GGA-PBEsol predicts that diffusion of the pair of substitutional C and a vacancy on Si sites along the Σ5 (310)[001] symmetric tilt grain boundary in fluorite CoSi2 (remark: not checked against measurements; a path might leave an antisite behind; not relaxed in its magnetic state; a lower path may exist) has an energy barrier to migration along [001] of 2.04 eV, a migration barrier along the easiest direction, referenced to bulk of 0.67 eV and a migration barrier in the easiest direction minus the bulk's, plus the segregation energy of -1.93 eV. PBE0-D3(BJ)/SMD//B3LYP-D4 with no outer waters predicts that the aqueous conversion of [WO2(C7H4O3)(OH)(H2O)]⁻ (distorted octahedral, singlet, ligand bound by 1 carboxyl O and 1 phenolic O) to [WO2(C7H5O3)(OH)2]⁻ (trigonal bipyramidal, singlet, ligand bound by 1 carboxyl O, protonated at phenolic O) (balanced by liquid water; ligand, in any protonation state: salicylate) (remark: not checked against measurements) has a change in standard Gibbs free energy at 25 °C of 1.2 kJ/mol. GGA-PBEsol predicts that the band of the O-H stretch of weakly hydrogen-bonded OH bonded to Si (4 modes per cell) at the reacting site before the step O-MoOCl3* + H → O-MoOCl2* + HCl (earlier: MoOCl4 binds at O-H and loses Cl as HCl) on alpha-cristobalite SiO2 (101) surface carrying 4.9 × 10¹⁴ single silanols/cm² (slab model with a cell area of 1.6 nm²) (remark: not checked against measurements) has an IR band intensity per simulation cell (electric field along the surface normal) of 130 km/mol. PW6B95-D3(BJ)//ωB97X-D3(BJ) gives an intermediate species in the vapor-phase ligand exchange of Zr(CH3)2F2 with Al(CH3)3 producing Zr(CH3)3F and Al(CH3)2F (singlet state, old and new bonds both present) (remark: not checked against measurements) an enthalpy at 298 K with respect to the infinitely separated reactants of -84.2 kJ/mol. r²SCAN gives P63mc GaN containing 2.7×10²¹ cm⁻³ of Hf_Ga substitutional defects (6.25% of Ga sites) (periodic charge-neutral doping, pristine r2SCAN lattice constants, SOC not included) (remark: not checked against measurements; the Fermi level is uncertain) a penetration of the Fermi level into the conduction band of 1.792 eV. harmonic transition-state theory on RPBE//rev-vdW-DF2 predicts that the reaction SiH2I2* → SiH2I* + I* on Si-terminated IrSi(011) (axes b < a < c) precovered with 5.1 F per nm² (1.57 nm² cell) (remark: a bond is so stretched that an adsorbate may be little more than its pieces; an adsorbed state may be short-lived) has a lg(k_rev/s⁻¹) at 300 °C, site-normalised, unit coverages of -7.7. transition-state theory with Eckart tunneling on CCSD(T)//ωB97X-D3(BJ) gives the homogeneous gas reaction in which Mo(CO)5 oxidatively adds H2S to afford MoH(SH)(CO)5 (remark: the same calculation in ωB97M-V missed its lab check on rates; overstated, as the saddle lies below the reactants; may be far slower at low pressure; its basis overbinds saddles with such heavy atoms, so the barrier is probably too low) a log10 of the high-pressure-limit rate constant (cm³ molecule⁻¹ s⁻¹) at 100 °C of -12.2, a log10 of the high-pressure-limit rate constant (cm³ molecule⁻¹ s⁻¹) at 200 °C of -12.3, a log10 of the high-pressure-limit rate constant (cm³ molecule⁻¹ s⁻¹) at 300 °C of -12.3 and a log10 of the high-pressure-limit rate constant (cm³ molecule⁻¹ s⁻¹) at 400 °C of -12.3. DD-r²SCAN gives a Ge atom occupying a Ti lattice site (Ge_Ti) in anatase TiO2 (space group No. 141) (spin magnetic moments of 1 and 0 μB in charge states +1 and 0, respectively) (remark: such values missed their lab check) an accepting-mode phonon energy ħΩ for charge state +1, along the +1/0 configuration coordinate of 39 meV, a structural relaxation energy of the q = 0 state from the atomic positions of the q = +1 state of 1.51 eV, a Huang–Rhys factor in charge state 0, starting from the geometry of charge state +1 of 30, an accepting-mode phonon energy ħΩ for charge state 0, along the +1/0 configuration coordinate of 47 meV and a photoluminescence linewidth at 0 K for recombination of a conduction-band electron with the defect in charge state +1 of 0.65 eV. r²SCAN+rVV10 gives the band of the bend of SiH bonded to three Mo (the lower in wavenumber of 2 such; one mode per cell) at the reacting site after the step SiH3(NiPr2) → SiH3* + NiPr2* on bare molybdenum (110) substrate (slab model with a cell area of 1.1 nm²) (remark: not checked against measurements; the product may have lower forms) an IR band intensity per simulation cell (electric field along the surface normal) of 1.5 km/mol. r²SCAN+rVV10 gives the reaction P-O + CH3OH → P-OCH3 + H-O of one molecule with one P-O bond in borophosphosilicate glass with a 3:2:14 molar ratio of boron to phosphorus to silicon (model composition Si28B6P4O75) (one scissile bond (1.58 Å, chosen for a low TS), attacked P center bound to 4 O, leaving-group O to 1 P and 1 Si at 137° to the scissile bond) (remark: the glass is a bond-switching model) a ZPE correction to the energy of the reactant complex (relative to the isolated molecule and pristine glass) of 0.07 eV and a zero-point contribution to the energy of reaction (referenced to the isolated molecule and pristine glass) of 0.07 eV. r²SCAN+rVV10 predicts that the band of the O-H stretch of hydrogen-bonded OH bonded to two Hf (one mode per cell) at the reacting site before the step O-H* + AlEt3 → O-AlEt2* + C2H6 on hydroxylated (-111)-oriented monoclinic HfO2 surface with 2.3 × 10¹⁴ terminal and 2.3 × 10¹⁴ bridging OH per cm² (slab model with a cell area of 1.3 nm²) (remark: not checked against measurements) has an IR band intensity per simulation cell (electric field along the surface normal) of 38 km/mol. HSE06 ΔSCF on r²SCAN+rVV10 geometries gives a surface Ga atom (bonded to 3 N, and to I of the adsorbate; 0.2 Å below the adsorbate-free surface's top heavy atom; one of 2 alike) beside intact adsorbed SiH2I2 on bare GaN(10-10) (coverage 1.01 per nm²) (remark: its lab check passed, but had no case like this; its calibration, in a metal, may not carry over; at best metastable, as a reacted form is lower) a Ga 2p3/2 binding energy (referenced to the vacuum level of the adsorbate-free surface, calibrated to one measured line) of 1122.12 eV. r²SCAN predicts that near-interface Ga vacancy in a pseudomorphic Al0.5Ga0.5N/GaN(0001) heterostructure (3.5 Å inside Al0.5Ga0.5N, measured from interface 2 with the N-polar (000-1) face of GaN, bonded to 4 N) (remark: one site in one model; a broken-symmetry spin state; the same calculation in HSE06 missed its lab check) has a defect effective U parameter centered on charge state 0 of 0.91 eV. r²SCAN+rVV10//rev-vdW-DF2 gives the elementary step SiI3OC(CH3)(CHC(CH3)(O))(ads) → SiI2OC(CH3)(CHC(CH3)(O))(ads) + I(ads) on NiSi(010) with Ni/Si termination, indexed with axes b < a < c (remark: not checked against measurements; a lower, chelated state may have been missed) a reaction energy with each species adsorbed separately of -1.53 eV. TASK on r²SCAN geometries predicts that V-substituted ZnO (P63mc, Zn-site dopant fraction 2.78%, dopant concentration 1.2×10²¹ cm⁻³) (periodic charge-neutral doping, pristine r2SCAN lattice constants, SOC not included) (remark: not checked against measurements) has a computed mean energy of the in-gap dopant band (majority spin, VBM = 0) of 1.60 eV, a computed lower edge of the majority-spin in-gap impurity band relative to the VBM of 1.59 eV, a computed E_top − E_VBM of the majority-spin in-gap impurity band of 1.62 eV, a degree of filling of the spin-majority impurity band in the forbidden gap of 100 %, a degree of localisation on V of the majority-spin impurity band in the gap of 81 % and a contribution from the neighbours of V to the impurity band in the band gap (majority spin) of 12 %. r²SCAN predicts that Cd diffusing by the vacancy mechanism in NbSi2 (space group No. 180) (Si-site substitutional–vacancy pair, vacancy also on the Si site) has a net Bader charge of the Cd atom in the transition state of -0.14 e, a magnetic moment of Cd at the transition state of 0 μB, a relaxation volume at the saddle point of 9.1 Å³, a shortest Cd-Si interatomic distance at the saddle point of 2.62 Å and a shortest Cd-Nb interatomic distance at the saddle point of 2.73 Å. PBEsol ΔSCF on HSE06 geometries gives a Ga atom (bonded to 4 O at 1.86 to 2.02 Å and 1 F at 1.97 Å; bonded to the added F; 2.4 Å into the amorphous InGaZnO4 from the interface) at an O vacancy with added H and F (charge +2; 2.9 Å into the amorphous InGaZnO4 from the interface) in a stack of amorphous SiO2 film on amorphous InGaZnO4 (remark: atoms' shifts narrowly missed their lab check; one small model of the interface; includes a wider rearrangement of the stack) a Ga 2p binding energy shift relative to the average inside the defect-free amorphous InGaZnO4 of 0.93 eV, a Ga 2p ΔBE (initial-state part, ref. mean BE inside a-InGaZnO4 without the defect) of 0.80 eV and a final-state term in ΔEB(Ga 2p), taking the interior mean of the defect-free amorphous InGaZnO4 as zero of 0.13 eV. r²SCAN+rVV10 predicts that the ligand transfer F* + TiCl4 → Cl* + TiFCl3, which hands Cl to a top Mg atom (originally bonded to 5 F) on MgF2(110) (1.58 nm² cell) (remark: not checked against measurements; the ligand ends on another atom) has an energy of the separated products relative to the separated reactants of 0.14 eV. PBE0-D3(BJ)/SMD//B3LYP-D4 gives F⁻-induced Ge–O bond scission in the SiGe model cluster Ge(SiH3)3-OH in water (3 extra explicit H2O, [etchant] = 1 M, associative pathway) (remark: this method missed its lab check; the change with temperature is unreliable; rough, as its top isn't a saddle) a log10 of the reaction rate per bond in 1/s from the Eyring equation at 80 °C with 1 M etchant of -1.1. r²SCAN gives an extra Cs atom in porous organosilicate glass (SiCOH) with two methyl groups to three Si (q = +1, EF = Eg/2 above the VBM, average of the lowest-energy sites of all cells) (remark: not checked against measurements; the glass is a bond-switching model) a heat of solution relative to bulk Cs of -2.01 eV and a solution energy relative to an isolated Cs atom of -2.69 eV. r²SCAN+rVV10 gives the reaction Hf-O + HCl → Hf-Cl + H-O of one molecule with one Hf-O bond in Hf2Si2O5N2 in the amorphous state (at one 2.24 Å bond picked for a low transition state, with the attacked Hf bonded to 3 O and 2 N, and the leaving O to 1 Si and 2 Hf at angles of 110° and 112° to the bond, before the molecule comes) (remark: a learned potential made the glass) an attacked-Hf Bader charge of 2.42 e and a net atomic charge of the leaving O from Bader analysis of -1.52 e. r²SCAN+rVV10 on r²SCAN geometries gives one impact of a neutral 50 eV Ar atom on rearranged configuration of F- and NH-bearing amorphous Si3N4 (incident at 75° from the normal, on a line that passes 0.80 Å from H 0.7 Å above the top and 1.53 Å from N at the top, slab at 0 K) (remark: not checked against measurements; a longer run might end differently; one trajectory, not a mean; a learned potential made the glass) a lasting change in total energy on going from the undisturbed target and free incident particle to the relaxed target plus any departed particles at rest of 2.81 eV. r²SCAN+rVV10 predicts that the ligand transfer F* + BF2Cl → Cl* + BF3, which hands Cl to a top Hf atom (originally bonded to 6 F) on HfF4(100) (in-plane supercell area: 1.52 nm2) has a r(Cl-Hf) at the TS, bond formed of 2.41 Å, a r(B-F) at the TS, bond formed of 1.41 Å, a B-Cl separation at the saddle point (bond broken in the reaction) of 2.44 Å, a F-Hf separation at the saddle point (bond broken in the reaction) of 2.30 Å and a ν_imag of the transition state (lower bound) of 56 cm-1. HISS predicts that Re on Mg's site in MgO (space group Fm-3m) (net spin 2 μB at charge +1 and 1 μB at charge 0) (remark: such values missed their lab check) has a classical (Franck-Condon) emission energy for radiative electron capture at charge +1 of 1.22 eV, a vertical photoionization energy for electron emission from charge state 0 of 3.77 eV, a vertical emission energy for radiative capture of a hole by the defect in charge state 0 of 4.04 eV and a vertical photoionisation energy for hole release from charge state +1 of 6.59 eV. HSE predicts that a H–O defect pair (H_i–O_P) in GaP (charge +1, spin 1/2, about Cs symmetry, nucleus: P with 4 Ga at 2.34 to 2.36 Å, 2.34 Å from the atom with the most spin) (remark: this charge is never the stable one) has a Voronoi spin population of the atom of 0.043 electrons, a site-projected net spin of s character (PAW sphere) of 0.002 electrons, a Np↑ − Np↓ in the atom's PAW sphere of 0.016 electrons and a d-projected spin magnetization within the atom's PAW sphere of 0.003 electrons. HISS gives a V_S–F pair near the amorphous HfO2/1L MoS2 heterointerface (interface 1, 1.5 Å deep in the monolayer MoS2) (remark: one site in one model; the same calculation in HSE06 missed its lab check) an ε(+1/0) − E_VBM (monolayer MoS2) of 1.17 eV and an ε(0/-1) − E_VBM (monolayer MoS2) of 2.13 eV. r²SCAN+rVV10 gives a wurtzite-structured Al0.86B0.14N(0001) thin film with ruthenium (0001) top and bottom electrodes shorted together (8 cation planes thick, ordered alloy with zigzag chains of the minority cation, hcp Ru strained to the film, single domain, planes numbered from the interface P points away from) (remark: not checked against measurements; an interface reacted) a g(EF) for cation layer 7 of 0.0050 per eV per cation and a g(EF) for cation layer 8 of 0.019 per eV per cation. RPBE//rev-vdW-DF2 predicts that adsorbed O2 on Me-amd-precovered (2.4 nm⁻²) Ru(10-15) (1.69 nm² cell, Me-amd: N,N'-dimethylacetamidinate) (remark: the same calculation in rev-vdW-DF2 missed its lab check on clean surfaces; an adsorbed state may be short-lived; it may split as it lands; the clean surface's cell may differ in width) has a change in E_ads with respect to the pristine surface (positive = less strongly bound) of 1.44 eV. LDA gives polar orthorhombic (Pca21) ZrO2 with Sn on 6.25% of the cation sites ((001) film at -2% biaxial strain, one quasi-random Zr30Sn2O64 cell, single domain, axis 1 the long one and 3 along the polarization as counted from fluorite) (remark: not checked against measurements) an out-of-plane d33,f of a substrate-clamped film of -3.20 pm/V. r²SCAN gives an O atom (bonded to 1 In, 2 Ga and 1 Zn; 3.41 Å from the defect) at an O vacancy (charge 0; the missing O was bonded to 1 In and 2 Ga; nearest metals Ga at 1.6 Å, In at 1.9 Å, Ga at 2.4 Å, Zn at 2.8 Å and In at 3.6 Å) in amorphous indium gallium zinc oxide with an atomic ratio of In:Ga:Zn = 1:2:1 (remark: not checked against measurements; a learned potential made the glass; with the core hole its sign may differ) an O 1s binding energy shift without final-state effects, relative to the O average in the defect-free film of 0.35 eV and an initial-state contribution to the O 1s binding energy shift, referenced to the same atom with no defect present of -0.17 eV. ωB97M-V//ωB97X-D3(BJ) gives the product complex of the gas-phase protolysis Ti(N(CH3)2)3Cp + HI → Ti(N(CH3)2)3I + CpH (spin multiplicity 1) (remark: not checked against measurements) an enthalpy at 298 K with respect to the infinitely separated reactants of -64.5 kJ/mol. r²SCAN predicts that tetragonal P42/nmc HfO2 with Y substituting 12.5% of the cation sites and charge-compensating vacancies on 3.12% of the O sites (epitaxial constraint: polar phase (111), biaxial strain -2%, orientation of lowest energy for this phase, 1 SQS, Hf28Y4O62) (remark: not checked against measurements; the tetragonal cell is distorted, and is tetragonal only on average) has an orientationally averaged ε∞ of 4.61.